Relaxed structures from a DFT study of a free-standing 3.04 nm thick (111) film of ZrN (Fm-3m); 23 atomic layers, both faces Zr-terminated

They can include metastable forms, forms that only their symmetry keeps from distorting, and reference structures, such as a clean host or a free molecule. Many lattices were held, and may come from another functional.

A film (11 N and 12 Zr atoms), relaxed in PBEsol:
23
Lattice="3.2402 0 0 1.6201 2.8061 0 0 0 44.1" pbc="T T F"
Zr 3.24 1.871 7.727
N 0 0 8.957
Zr 1.62 0.935 10.241
N 3.24 1.871 11.58
Zr 0 0 12.91
N 1.62 0.935 14.188
Zr 3.24 1.871 15.489
N 0 0 16.816
Zr 1.62 0.935 18.128
N 3.24 1.871 19.429
Zr 0 0 20.736
N 1.62 0.935 22.05
Zr 3.24 1.871 23.364
N 0 0 24.671
Zr 1.62 0.935 25.972
N 3.24 1.871 27.284
Zr 0 0 28.611
N 1.62 0.935 29.912
Zr 3.24 1.871 31.19
N 0 0 32.52
Zr 1.62 0.935 33.859
N 3.24 1.871 35.143
Zr 0 0 36.373

A film (11 N and 12 Zr atoms), relaxed in r2SCAN:
23
Lattice="3.2402 0 0 1.6201 2.8061 0 0 0 44.1" pbc="T T F"
Zr 3.24 1.871 7.523
N 0 0 8.811
Zr 1.62 0.935 10.088
N 3.24 1.871 11.439
Zr 0 0 12.803
N 1.62 0.935 14.096
Zr 3.24 1.871 15.405
N 0 0 16.754
Zr 1.62 0.935 18.088
N 3.24 1.871 19.399
Zr 0 0 20.716
N 1.62 0.935 22.05
Zr 3.24 1.871 23.384
N 0 0 24.701
Zr 1.62 0.935 26.012
N 3.24 1.871 27.346
Zr 0 0 28.695
N 1.62 0.935 30.004
Zr 3.24 1.871 31.297
N 0 0 32.661
Zr 1.62 0.935 34.012
N 3.24 1.871 35.289
Zr 0 0 36.577
